First-principles data

Compound, Symmetry, Functional, Remark, Formation energy [eV/atom]
Mg5PdSn, P4/mmm, PBEsol, -, -0.34
HfIn2CdO6, R3, WC, doubtful: it includes the strain energy of another functional's geometry, -2.04
Al2ScSi, I4/mmm, r²SCAN, -, -0.41
InAg2Ti, P2/m, r²SCAN, -, 0.02
AgCuGe4P6, Cm, LDA, doubtful: it includes the strain energy of another functional's geometry, 0.00
Cu2AgPSe4, I-42m, r²SCAN, -, -0.19
ordered Ga0.2Al0.8As, Cm, PBEsol, -, -0.41
Ti6Mn3TlIn2, Cmmm, rSCAN, doubtful: it includes the strain energy of another functional's geometry, -0.15
Pb4GeSn3, Cm, vdW-DF2, -, 0.12
LaAu4Sn, P6/mmm, HSE06, -, -0.47
TiNbMoSi5, P4/mmm, HSE06, -, 0.04
CaCu2Zn2B, P4/mmm, vdW-DF-cx, -, -0.08
CdB2C2, Pnnm, PBEsol, -, 0.30
Al4GaInN2As4, Cm, r2SCAN+SOC, doubtful: it includes the strain energy of another functional's geometry, -0.42
GdOBr, P4/nmm, r²SCAN, -, -2.30
Mg6S5Se, P-3m1, r2SCAN+SOC, -, -1.65
Cd3MgGe2O8, R-3m, PBEsol+D3(BJ), doubtful: it includes the strain energy of another functional's geometry, -1.65
Sc3RuAl3Sn2, P-62m, PBEsol, -, -0.66
GaYTe3, Cmc2_1, optB88-vdW, -, -0.90
Mg3CdSeTe3, Amm2, r2SCAN+SOC, -, -0.99
TiKF2BrCl, I4/mmm, r²SCAN, -, -2.73
TlRu2Sc3, P4/mmm, HSE06, -, -0.69
CuRhWNb, Pmm2, PET-OMat-S (machine-learned potential), -, -0.01
pyrochlore Hf2Lu2O7, Fd-3m, PBEsol, -, -3.51
Zn5HgCdO7, R3m, N12, doubtful: it includes the strain energy of another functional's geometry, -1.16
GaSrCaSi, Amm2, r²SCAN, -, -0.56
Co3CaSr2Si6, C2/m, PBEsol, -, -0.56
LaBa3, P-6m2, SevenNet-0 (machine-learned potential), -, 0.08
Ag5Mg, P-62m, r²SCAN, -, -0.08
Ba2IrCu, R3m, r²SCAN, -, -0.19
Ti2SSe2Te, P3m1, r²SCAN, doubtful: it includes the strain energy of another functional's geometry, -1.23
W4VTa3, P4/mmm, vdW-DF3-opt1, -, -0.08